{"formula": "Sn2Cu5Sc", "sg": "No. 123", "xc": "DFT-HSE06", "DOS within ~0.4 eV of EF [states/eV per atom]": 0.249}
{"formula": "AuK5Cl4(010) slab", "sg": "No. 12", "case": "slab thickness = 6.7 Å", "xc": "DFT-HSE06", "ionization energy [eV]": 4.91}
{"formula": "PtHf3Se8", "sg": "No. 12", "case": "neutral interstitial hydrogen, 36-atom supercell", "xc": "HSE06+D3(BJ)", "calculated widest DOS gap near the Fermi level EF [eV]": 0.361, "calculated energy gap between occupied and unoccupied states [eV]": 0.000}
{"formula": "InBi2S4Cl(010) slab", "sg": "No. 12", "case": "slab thickness = 5.8 Å", "xc": "DFT-HSE06", "calculated Eg^dir [eV]": 2.250}
{"formula": "Y4TeSe2", "sg": "No. 166", "xc": "DFT-PBEsol", "elastic tensor component C33 [GPa]": 107.3, "elastic tensor component C44 [GPa]": 42.61, "isotropic Poisson ratio (VRH)": 0.286}
{"formula": "Al3Ni2CoZr3(10-10) slab", "sg": "No. 189", "case": "slab thickness = 11.7 Å", "xc": "DFT-HSE06", "DOS within ~0.2 eV of EF [states/eV per atom]": 0.529}
{"formula": "PdBaP(11-20) slab", "sg": "No. 194", "case": "slab thickness = 6.2 Å", "xc": "MACE-MPA-0 (machine-learned potential)", "surface energy [J/m²]": 0.81}
{"formula": "La4AsTe3", "sg": "No. 139", "case": "chlorine-on-tellurium substitution (site 1 of 2), 16.7% Cl-doped", "xc": "DFT-r2SCAN", "a-axis lattice constant [Å]": 6.353, "unit-cell parameter c [Å]": 12.84, "average distance from the dopant site to its 6 nearest neighbors [Å]": 3.255, "atomic volume change ΔΩ/Ω0 [%]": -2.362}
{"formula": "ordered GaP0.25Sb0.75", "sg": "No. 160", "case": "tin-on-gallium substitution (site 1 of 4), 1/16 substitution", "xc": "DFT-r2SCAN", "a-axis lattice constant [Å]": 4.262, "unit-cell parameter c [Å]": 41.52, "average distance from the dopant site to its 4 nearest neighbors [Å]": 2.718, "atomic volume change ΔΩ/Ω0 [%]": 2.165}
{"formula": "ZrYN2", "sg": "No. 123", "case": "indium-on-yttrium substitution, 1/8 substitution", "xc": "DFT-HSE06", "substitution energy E_sub [eV]": 4.69}
{"formula": "Ag2TeCl6", "sg": "R-3", "xc": "r2SCAN+D3(BJ)", "conduction-band effective mass [m₀]": 1.32}
{"formula": "Y3RhPd2In2Sn", "sg": "Cm", "case": "neutral Y-on-In antisite, 27-atom cell, from the pure elements", "xc": "DFT-r2SCAN", "formation energy [eV]": 0.54}